## aqueous [Zr(C7H3NO4)(OH)2(H2O)2], pentagonal bipyramidal, singlet, ligand bound by 2 carboxyl O and 1 ring N; ligand, in any protonation state: dipicolinate
B3LYP-D4/C-PCM with 12 explicit outer waters results
mean zirconium–carboxyl oxygen bond length: 2.226 Å
average distance between Zr and the coordinating ring N of the ligand: 2.350 Å
average Zr–O distance to the hydroxo ligands: 2.020 Å
mean zirconium–oxygen distance for inner-sphere water ligands: 2.283 Å
no. of H-bonds donated to outer H₂O: 6
number of H-bonds accepted from outer-shell waters: 5